Simulation summary

Compound & Space group & Theory & Calculated E_gap [eV] & experiment \\
\hline
InAlO3 & Pna21 & r2SCAN & 3.00 & - \\
Li3N & #223 & HSE06 & 4.29 & Li3N (P6/mmm): band gap = 2.2 eV (300 K) \\
AlIn3S5Se & #144 & HSE06 & 2.80 & - \\
Ba4CrGeS8 & Pmc21 & HSE06 & 1.97 & - \\